Computed values

According to r2SCAN+U, Ti₃MgLa₄O₁₂ (P1̄) has an electrons per atom (filled shells, O 2p) of 4.9 and a band centre from the valence band top (filled shells, O 2p) of -4.88 eV.

According to DFT-r2SCAN, Bi₂ErO₄Br (P4/mmm) has an electrons per atom (filled shells, O 2p) of 5.0, a band centre from the valence band top (filled shells, O 2p) of -2.50 eV, an electrons per atom (filled shells, Br 4p) of 5.5 and a band centre from the valence band top (filled shells, Br 4p) of -1.78 eV.

According to DFT-r2SCAN, melilite-type Be₂Nd₂SiO₇ has an electrons per atom (filled shells, Nd 5d) of 1.2, a band centre from the valence band top (filled shells, Nd 5d) of -2.26 eV, an electrons per atom (filled shells, Si 3p) of 0.9, a band centre from the valence band top (filled shells, Si 3p) of -4.38 eV, an electrons per atom (filled shells, O 2p) of 5.0 and a band centre from the valence band top (filled shells, O 2p) of -2.18 eV.

According to r2SCAN+rVV10, C₁₀H₉BrCuNS (P1̄) has an electrons per atom (filled shells, N 2p) of 2.7, a band centre from the valence band top (filled shells, N 2p) of -6.52 eV, an electrons per atom (filled shells, H 1s) of 0.7, a band centre from the valence band top (filled shells, H 1s) of -6.67 eV, an electrons per atom (filled shells, Cu 3d) of 9.7 and a band centre from the valence band top (filled shells, Cu 3d) of -1.32 eV.

At the DFT-r2SCAN level, GaZnCu₂S₄ (I4̄2m) shows an electrons per atom (filled shells, Cu 3d) of 9.6, a band centre from the Fermi level (filled shells, Cu 3d) of -2.03 eV, an electrons per atom (filled shells, Zn 3d) of 10, a band centre from the Fermi level (filled shells, Zn 3d) of -6.81 eV, an electrons per atom (filled shells, Ga 4s) of 1.0 and a band centre from the Fermi level (filled shells, Ga 4s) of -8.36 eV.

At the r2SCAN+U level, Mo₅VCu₆AgO₂₄ (P1) shows an electrons per atom (filled shells, Mo 4d) of 3.4, a band centre from the valence band top (filled shells, Mo 4d) of -5.28 eV, an electrons per atom (filled shells, O 2p) of 4.9 and a band centre from the valence band top (filled shells, O 2p) of -3.77 eV.

At the DFT-r2SCAN level, Ir₆TaZr (P4/mmm) shows an electrons per atom (filled shells, Zr 4d) of 3.1, a band centre from the Fermi level (filled shells, Zr 4d) of -3.36 eV, an electrons per atom (filled shells, Ta 5d) of 3.9, a band centre from the Fermi level (filled shells, Ta 5d) of -3.65 eV, an electrons per atom (filled shells, Ir 5d) of 7.9 and a band centre from the Fermi level (filled shells, Ir 5d) of -3.29 eV.

At the DFT-r2SCAN level, Pd₅YP (P4/mmm) shows an electrons per atom (filled shells, Y 4d) of 2.0, a band centre from the Fermi level (filled shells, Y 4d) of -3.26 eV, an electrons per atom (filled shells, Pd 4d) of 9.2, a band centre from the Fermi level (filled shells, Pd 4d) of -3.43 eV, an electrons per atom (filled shells, P 3p) of 3.5 and a band centre from the Fermi level (filled shells, P 3p) of -5.35 eV.

According to r2SCAN+rVV10, K3Ce2VS6 (C2/m) has an electrons per atom (filled shells, K 3p) of 6.0, a band centre from the Fermi level (filled shells, K 3p) of -14.32 eV, an electrons per atom (filled shells, Ce 5d) of 2.0, an electrons per atom (filled shells, Ce 4f) of 1.1, a band centre from the Fermi level (filled shells, Ce 4f) of -0.99 eV and an electrons per atom (filled shells, V 3d) of 3.6.

At the r2SCAN+U level, Co₂ZnF₆ (P3̄1m) shows an electrons per atom (filled shells, Zn 3d) of 10, a band centre from the valence band top (filled shells, Zn 3d) of -4.16 eV, an electrons per atom (filled shells, Co 3d) of 7.1, a band centre from the valence band top (filled shells, Co 3d) of -2.21 eV, an electrons per atom (filled shells, F 2p) of 5.7 and a band centre from the valence band top (filled shells, F 2p) of -4.10 eV.

At the r2SCAN+rVV10 level, K2PtTe2 (Immm) shows an electrons per atom (filled shells, K 3p) of 6.0, a band centre from the valence band top (filled shells, K 3p) of -14.36 eV, an electrons per atom (filled shells, Pt 5d) of 9.1, a band centre from the valence band top (filled shells, Pt 5d) of -2.66 eV, an electrons per atom (filled shells, Te 5s) of 1.8 and a band centre from the valence band top (filled shells, Te 5s) of -10.97 eV.

According to r2SCAN+rVV10, N₂H₇ScF₄ (C2) has an electrons per atom (filled shells, F 2p) of 5.6 and a band centre from the valence band top (filled shells, F 2p) of -2.01 eV.